Computed values

compound; case; theory; shortest bond from adsorbate Si to surface Cu [Å]; shortest bond from adsorbate H to surface Cu [Å]; largest change in Si-H bond length on adsorption [Å]; largest change in Si-C bond length on adsorption [Å]; largest change in C-H bond length on adsorption [Å]
SiH3Me adsorbed on bare Cu(111); coverage 1.14 per nm², intact; r2SCAN+rVV10; 2.36; 1.60; 0.219; 0.007; 0.002